r2SCAN predicts that Pd8Zr12N9 (R-3) has a net magnetic moment μ of 0.0 μB/atom.

r2SCAN predicts that Fe₄Pt₄Ge (#139) has a net magnetic moment μ of 1.4 μB/atom.

r2SCAN predicts that Mn₇Ni₅Al₄ (#215) has a net magnetic moment μ of 0.4 μB/atom.

r2SCAN predicts that Zr6PtCd (F4132) has a net magnetic moment μ of 0.0 μB/atom.

r2SCAN predicts that LaAu₂Ge₂ (#139) has a net magnetic moment μ of 0.0 μB/atom.

r2SCAN predicts that Y3NbO7 (C2221) has a net magnetic moment μ of 0.0 μB/atom.

r2SCAN gives NaLa₁₀Ni₂Ru₈Si₈O (#38) (remark: the magnetic order is undecided) a net magnetic moment μ of 0.0 μB/atom.

r2SCAN predicts that NH₄In₄I₅ (#81) has a net magnetic moment μ of 0.0 μB/atom.

r2SCAN predicts that FeB₂ (#51) has a net magnetic moment μ of 0.0 μB/atom.

r2SCAN+U+rVV10 gives Ni₂SiO₄ olivine a net magnetic moment μ of 0.0 μB/atom.

r2SCAN gives Mg₄In₂N (#65) a net magnetic moment μ of 0.0 μB/atom.

r2SCAN gives TiAl₂Ge (#139) a net magnetic moment μ of 0.0 μB/atom.

r2SCAN predicts that LiPa₃O₈ (#190) has a net magnetic moment μ of 0.0 μB/atom.

r2SCAN predicts that BaGd₂NiO₅ (#71) has a net magnetic moment μ of 0.0 μB/atom.

r2SCAN gives Sm₂Ge₂O₇ (#92) (remark: 4f moments left out) a net magnetic moment μ of 0.0 μB/atom.

r2SCAN predicts that AcWN3 (R3c) has a net magnetic moment μ of 0.0 μB/atom.

r2SCAN+U gives HgTiO3 (R-3) a net magnetic moment μ of 0.0 μB/atom.

r2SCAN gives WSb₂O₆ (#136) a net magnetic moment μ of 0.0 μB/atom.

r2SCAN predicts that MgAl₂Ta₂WN₆ (#63) has a net magnetic moment μ of 0.0 μB/atom.

r2SCAN predicts that BaPd2Zn2 (I4/mmm) has a net magnetic moment μ of 0.0 μB/atom.

r2SCAN+rVV10 gives Tb3AsSe3 (Pm-3m) (remark: 4f moments left out) a net magnetic moment μ of 0.0 μB/atom.

r2SCAN gives V₅Re₄S (#63) a net magnetic moment μ of 0.0 μB/atom.

r2SCAN+rVV10 gives Ga₂AlAs₃ (#31) a net magnetic moment μ of 0.0 μB/atom.

r2SCAN gives Mg₆B₁₄O₂₅(PO₄)Cl (#196) a net magnetic moment μ of 0.0 μB/atom.